Computed values

W2MoSiC4 [P3m1], (11-20) surface, 6.2 Å film | HSE (remark: doubtful: this k-mesh is coarse for a metal) | workfunction: 4.70 eV
hexagonal ScRhAs [P-62m], (10-10)-oriented surface, 11.4 Å slab | r²SCAN+SOC | workfunction: 3.54 eV
tetragonal dizirconium silicide [I4/mmm], (100)-oriented surface, 9.7 Å slab | HSE | workfunction: 3.54 eV
orthorhombic Mg3Au2Zn2 [Cmmm], (100)-oriented surface, 10.1 Å slab | optPBE-vdW | workfunction: 4.08 eV
cubic HfAgCuIn [F-43m], (110)-oriented surface, 9.2 Å slab | optB88-vdW | workfunction: 4.74 eV
tetragonal ScW [P4/nmm], (101)-oriented surface, 11.8 Å slab | GGA-PBEsol | workfunction: 4.01 eV
VSe5, vanadium-site niobium (Nb_V) in a sheet, 1 out of 6 | HISS (remark: doubtful: this k-mesh is coarse for a metal) | workfunction: 4.52 eV
L11 AuCu, (11-20)-oriented surface, 12.7 Å slab | BLYP | workfunction: 4.16 eV
tetragonal CaCoMnGe2 [I-4m2], (100)-oriented surface, 5.9 Å slab | HSE (remark: doubtful) | workfunction: 3.69 eV
Fe4Zn3, thin film exposing the (001) face, parent-cubic {100} orientation, with a thickness of about 10 Å | PBEsol+SOC | workfunction: 3.96 eV
monoclinic MnFe4PtNi2 [Cm], (010)-oriented surface, 4.1 Å slab | HSE | workfunction: 3.84 eV
tetragonal YCuBC [P4/nmm], (100)-oriented surface, 3.5 Å slab | HISS | workfunction: 3.48 eV
hexagonal Ag2V3S6Se [P-62m], (10-10)-oriented surface, 14.1 Å slab | DFT-LDA | workfunction: 4.99 eV
Ti2CoCu [P4mm], (110) surface, 6.4 Å film | GGA-PBEsol | workfunction: 4.33 eV
CrB-type scandium monosilicide, (100)-oriented surface, 7.9 Å slab | HSE | workfunction: 4.06 eV
tetragonal Hf3Si [I4/mmm], (100)-oriented surface, 8.2 Å slab | WC | workfunction: 3.95 eV
hexagonal BaPtZn [P-6m2], (11-20)-oriented surface, 13.2 Å slab | GGA-PBEsol | workfunction: 2.95 eV
MoReS4, neutral molybdenum-on-rhenium antisite (Mo_Re) (site 2 of 2) in a sheet, periodic cell with 36 atoms | TASK (remark: doubtful: a missing or small moment may come from starting with too little spin, or none) | workfunction: 4.44 eV
tetragonal Ta3WMo2 [P4/mmm], (110)-oriented surface, 6.8 Å slab | GAM | workfunction: 4.57 eV
Y6Sb5Se [C2/m], (010) surface, 12.8 Å film | r²SCAN+SOC | workfunction: 3.86 eV
monoclinic Au5Zn2 [C2/c], (001)-oriented surface, 11.0 Å slab | HSE | workfunction: 4.68 eV
hexagonal Ti3Cu4Si2 [P-62m], (10-10)-oriented surface, 15.7 Å slab | HSE | workfunction: 3.57 eV
MgNbCo2, thin film exposing the (110) face, ~11 Å thick, outermost Mg replaced by In | GGA-PBEsol | workfunction: 4.43 eV
Pd8Al, thin film exposing the (001) face, ~8 Å thick, outermost Al replaced by In | HSE | workfunction: 4.98 eV